DFT results

Rh4La2GeSb3 in P-4m2 was studied in r²SCAN, where its bulk modulus equals 127 GPa.
BaPtCm2O5 in P4/mbm was studied in r²SCAN, where its me* equals 3.50 m_e.
Within r²SCAN, Sn6MgCa in P4/mmm is found to have an atomic volume of 26.1 Å^3/atom.
Within r²SCAN, Fe3Co2 in R-3m is found to have a stiffness coefficient c11 of 360 GPa, a stiffness coefficient c12 of 124 GPa, a stiffness coefficient c13 of 98.8 GPa, a stiffness coefficient c33 of 377 GPa, a stiffness coefficient c44 of 91.1 GPa and a stiffness coefficient c14 of -29.8 GPa.